## rock-salt BiY (Fm-3m)
r2SCAN results
ω_p: 2.1 eV
rms Fermi velocity: 0.68 ×10⁶ m/s
N(E_F) for both spins: 0.11 per eV per atom
EPC constant λ: 0.09
transport e-ph coupling strength (λ_tr): 0.10
energy below which phonons contribute 50% of the transport coupling constant λ_tr: 17 meV

## orthorhombic Ag2BaHfS4 (I222)
r2SCAN results
remark: signs depend on the cell's orientation
NLO coefficient d14: 9.72 pm/V

## Ba3YRhO6 (R-3c), at 600 K
r2SCAN results
κ_L ∥ a (within one 100 nm grain): 1.9 W/mK
κ_L along b in a single 100 nm grain: 1.9 W/mK
lattice contribution to the thermal conductivity along c within one grain of size 100 nm: 3.8 W/mK

## Cs2Te2 (Pbam), holes
HSE06 with spin–orbit coupling results
Seebeck coefficient at 300 K and a carrier concentration of 1e+18 cm⁻³: 504 μV K⁻¹
Seebeck coefficient at 300 K and a carrier concentration of 1e+19 cm⁻³: 310 μV K⁻¹
Seebeck coefficient at 300 K and a carrier concentration of 1e+20 cm⁻³: 141 μV K⁻¹
Seebeck coefficient at 300 K and a carrier concentration of 1e+21 cm⁻³: 76 μV K⁻¹